At the PET-MAD-S 1.6 (machine-learned potential) level, SnCaAu2S3Te (space group No. 8) shows an energy of formation of -0.64 eV/atom. According to PET-OMat-S (machine-learned potential), PdScP (space group No. 216) has an energy of formation of -1.02 eV/atom. According to DFT (PBEsol), BaB2ZrS3O3 (space group No. 1) has an energy of formation of -2.03 eV/atom. According to DFT (PBEsol), In2RhCoO8 (space group No. 2) (remark: doubtful) has an energy of formation of -1.01 eV/atom. At the BEEF-vdW level, Hf4C2AsTe (space group No. 187) shows an energy of formation of -0.90 eV/atom. At the RPA@r2SCAN level, NbNiGe (space group F-43m) shows an energy of formation of -0.27 eV/atom. When Pb2O3 (P21/c) is measured, the formation enthalpy is -491.7 kJ/mol (298 K). At the DFT (PBEsol) level, lead sesquioxide (space group No. 14) shows an energy of formation of -1.01 eV/atom. According to hybrid DFT (HSE06), InCuPtHf (space group No. 216) (remark: doubtful: it includes the strain energy of another functional's geometry) has an energy of formation of -0.71 eV/atom. At the DFT (PBEsol) level, SnZr2N (space group No. 166) shows an energy of formation of -1.23 eV/atom. According to PET-MAD-S 1.6 (machine-learned potential), WTaMo4 (space group Cmmm) has an energy of formation of -0.09 eV/atom. According to hybrid DFT (HSE06), Os2YP2 (space group No. 139) has an energy of formation of -0.93 eV/atom. At the DFT (r2SCAN) level, Ti2B (space group R3m) shows an energy of formation of -0.52 eV/atom.